compound & symmetry & functional & cell volume per atom [Å3/atom] \\
\hline
monoclinic lithium gold sulfide (LiAuS2) & Cm, No. 8 & PBE & 21.9 \\